DFT results

Q: What does DFT-LDA give for a neutral vacant tellurium site (site 2 of 3) in monoclinic Al1 Ba2 Te4 [P21/m, no. 11] (28-atom cell, chemical potentials of the pure elements) (remark: doubtful: it includes the strain energy of another functional's geometry)?
A: The formation energy is 2.6 eV.

Q: What does r²SCAN give for a neutral vacant tellurium site (site 2 of 4) in monoclinic Nb1 Se4 Te4 W3 [Pm, no. 6] (24-atom cell, chemical potentials of the pure elements) (remark: doubtful: it includes the strain energy of another functional's geometry)?
A: The formation energy is 2.6 eV.

Task: estimate the N12 result for a neutral La vacancy in La3IrIn3Sn2 [P31m] (27-atom cell, from the pure elements) (remark: doubtful: it includes the strain energy of another functional's geometry).
Answer: formation energy 3.8 eV

Q: What does GGA-PBEsol give for a neutral native chromium interstitial in tetragonal Cr1 O4 Sn1 [I-4m2, no. 119] (30-atom cell, chemical potentials of the pure elements)?
A: The formation energy is -1.5 eV.